Calculations on cubic ordered FeSi0.25Ge0.75 (space group #229) with GGA-PBEsol yield a volume of 11 Å³/atom. With HSE, we obtain for tetragonal Tl5Sn3 (space group #123) (remark: doubtful: it relaxed to a cell whose proportions differ from the given one's by over 8%) a volume of 30 Å³/atom. With r²SCAN, we obtain for monoclinic ordered Mg0.5Zn0.5Se (space group #8) a volume of 24 Å³/atom. With SevenNet-0 (machine-learned potential), we obtain for tetragonal CaAgAsS4 (space group #82) a volume of 28 Å³/atom. With GGA-PBEsol, we obtain for Ge5Si4C (space group Imm2) (at 5 GPa) a volume of 18 Å³/atom. With HSE, we obtain for trigonal MnScSb2 (space group #164) a volume of 24 Å³/atom. With r²SCAN, we obtain for monoclinic FeIrZn4 (space group #12) a volume of 13 Å³/atom. Calculations on trigonal MgCd5SeTe5 (space group #156) with DFT-LDA yield a volume of 32 Å³/atom.